First-principles data

| compound | symmetry | theory | plasma frequency anisotropy ω$_{p}$,mid/ω$_{p}$,max along the principal axes |
|---|---|---|---|
| Cu$_{4}$KS$_{3}$ | P4/mmm, No. 123 | r2SCAN+rVV10 | 1 |